Calculated properties

With RPBE, we obtain for Ga2Hf6Ir (space group No. 189) a RPBE adsorption energy difference ΔE_O − ΔE_CO of -0.44 eV.